Simulation summary

formula	case	method	remark	initial-state In 1s binding-energy shift (relative to its element's mean in the defect-free film) [eV]	initial-state In 1s binding-energy shift (relative to the same atom without the defect) [eV]
amorphous InGaZnO4 (cooled at 270 K/ps)	In atom (bonded to 5 O; 3.73 Å from the defect) at an O vacancy holding two H (charge +2; as one H on metal and a hydroxyl; the missing O was bonded to 2 In and 1 Ga; nearest metals Ga at 1.8 Å, In at 2.4 Å, Zn at 2.9 Å, In at 3.0 Å and In at 3.7 Å)	r²SCAN	not checked against measurements; a learned potential made the glass; without the cell's charged background, about 0.2 eV higher per unit of positive charge; with the core hole its sign may differ	0.04	0.14